According to DFT-r2SCAN, rhombohedral Sr3Ga2O6 in R3, #146 has a magnetic moment of 0.00 Bohr magnetons per atom.